DFT results

compound	symmetry	case	functional	remark	formation energy [eV]
half-Heusler TiNiSn	F-43m	neutral Ni_i, 24-atom cell, from the pure elements	PET-OMat-S (machine-learned potential)	-	0.21
titanium ruthenium nickel silicide Ti2RuNiSi2	R-3m	neutral Si_Ni, 24-atom cell, from the pure elements	MACE-MPA-0 (machine-learned potential)	-	1.18
silver oxide Ag2O3	Fdd2	neutral V_O (2-fold site), 30-atom cell, Ag-rich	DFT-PBEsol	-	0.42
Ga3AsSb2	P3m1	neutral Ga-on-Sb antisite (site 1 of 2), 24-atom cell, from the pure elements	LAK	doubtful: it includes the strain energy of another functional's geometry	1.20
SiSe2	Ibam	neutral Se_Si, 36-atom cell, Si-rich	PET-MAD-S 1.6+D3(BJ) (machine-learned potential)	-	3.73
indium gallium aluminum antimonide InGaAl4Sb6	P3m1	neutral Al_Sb (site 4 of 6), 36-atom cell, from the pure elements	DFT-PBE	doubtful	1.61
indium gallium aluminum nitride In4Ga3AlN8	P-4	neutral V_N (next to 1 Al, 2 Ga and 1 In), 32-atom cell, from the pure elements	DFT (r2SCAN)	doubtful: it includes the strain energy of another functional's geometry	3.48
maslovite (PtBiTe)	-	neutral Te_Bi, 24-atom cell, from the pure elements	SCAN	doubtful: it includes the strain energy of another functional's geometry	0.17